First-principles data

## Au2AgGa (P4/mmm)
SCAN+rVV10 results
formation enthalpy: -0.10 eV per atom